Computed values

We ran AM05 on AuSn8Sb (C222) (+2.25% biaxial strain in the (001) plane) and found that its near-Fermi-level density of states (DOS, window half-width ≈ 0.2 eV) is 0.472 states/eV per atom. We ran rigid-ion Morse (force field) on ZrO2 (Pca21) (+1.5% uniaxial strain along [010]) and found that its elastic strain energy is 3.253 meV atom⁻¹ and its uniaxial tensile stress (negative in compression) is 6.151 GPa.